First-principles data

Compound, Symmetry, Case, Method, Remark, Result
Li2LaBiTe4, P2/m, on the lattice of Li2YBiTe4, DFT (PBEsol), without LO-TO splitting, highest Γ-point phonon frequency 244 cm⁻¹
ScZrRuCu, P4mm, -, DFT (r2SCAN), -, volume per atom 17.1 Å3/atom
In4LaY, F-43m, -, hybrid DFT (HSE06), -, lowest Γ-point phonon frequency excluding acoustic modes (imaginary reported as negative) 39.11 cm⁻¹
Ba4SbP, P4/mmm, -, r2SCAN+SOC, -, E_form -1.04 eV/atom
CsK2InCl6, R3, -, DFT (LDA), without LO-TO splitting, highest Γ-point phonon frequency 272 cm⁻¹
InAl2As2Sb, Pm, -, DFT (PBEsol), without LO-TO splitting, highest Γ-point phonon frequency 348 cm⁻¹
Ta2TiN3, Amm2, -, DFT (r2SCAN), -, mass density 11.96 g/cm3; average nearest-neighbour interatomic distance 2.192 Å; a-axis lattice constant 2.825 Å; b-axis lattice constant 2.923 Å; unit cell dimension c 15.19 Å; avg. NN distance at the Ti site (6 neighbors) 2.197 Å
Mn2FeOsSi8, I4/mmm, -, TM, doubtful: the cell and its end members may not have kept one structure, ΔE_mix vs. P4/mmm MnFeSi4 and P4/mmm MnOsSi4 9.556 meV per atom
ordered SrGaAlTe0.5S3.5, Cm, -1.2% uniaxial strain along [100], r2SCAN0, -, calculated smallest direct gap 4.720 eV
ordered K0.5Na0.5Mg0.25Zn0.75P, Fmm2, +1% uniaxial strain along [100], hybrid DFT (HSE06), -, calculated energy band gap 1.60 eV
Sr4CdCuP2As2, Pm, -, SevenNet-l3i5 (machine-learned potential), -, volume per atom 29.0 Å3/atom
Hg7S2Se2Te3, R3m, -, SG4, -, E_form -0.11 eV/atom
ordered In0.5Al0.5Sn, P4/mmm, -, DFT (r2SCAN), -, lowest Γ-point phonon frequency excluding acoustic modes (imaginary reported as negative) 26.31 cm⁻¹
MoCuAl, I4mm, -, DFT (LDA), -, volume per atom 13.4 Å3/atom
Rb2NiO2, I4/mmm, -, r2SCAN50, "doubtful: the step to a band edge, which was taken from another method's bands, may not hold here", calculated energy band gap 7.44 eV
Pd2Ga3, P-3m1, -, hybrid DFT (HSE06), without LO-TO splitting, highest Γ-point phonon frequency 214 cm⁻¹
Zr5Mo, Cmmm, -, PET-MAD-S 1.6 (machine-learned potential), -, volume per atom 22.0 Å3/atom
LiNbRhTl, F-43m, -, DFT (r2SCAN), -, hole effective mass mh* harmonically averaged over directions 0.318 m0
zinc-blende Sn0.5Ge0.5, -, -, PET-OMAD-S (machine-learned potential), -, volume per atom 28.5 Å3/atom
ordered Cu2Sn0.5Ge0.5S3, Cm, +2% biaxial strain in the (100) plane, DFT (PBEsol), -, energy relative to the unstrained structure 7.084 meV per atom; avg. in-plane stress (+ = tension) 2.973 GPa
Zn3AsCl2I, Pm, on the lattice of Zn3PCl2I, DFT (PBEsol), doubtful, "relative permittivity εr (electronic contribution, averaged over directions) 5.388; static refractive index n(0) averaged over directions 2.321"
ordered BaS0.25Se0.75, R-3m, -, PET-MAD-S 1.6 (machine-learned potential), without LO-TO splitting, highest Γ-point phonon frequency 218 cm⁻¹
Al4NP2As, Pmm2, -0.5% uniaxial strain along [001], DFT (r2SCAN), doubtful, static εr 11.4
TiIr5P, P4/mmm, -, vdW-DF-C09, -, E_form -0.55 eV/atom